Formula & Symmetry & System & Theory & Surface energy [J/m²] \\
\hline
ilmenite-type MgSnO3 & R-3 & (0001) surface, 9.4 Å film & rigid-ion Morse (force field) & 0.99 \\
C40 CrSi2 & P6222 & (0001) surface, 8.4 Å film & optB86b-vdW & 2.22 \\